Compound; Space group; Theory; Enthalpy of formation [eV/atom]
IrCuC4; Cmmm; r2SCAN+rVV10; 2.1
monoclinic AgCu2Sn4; C2/m; GGA-PBEsol; 0.0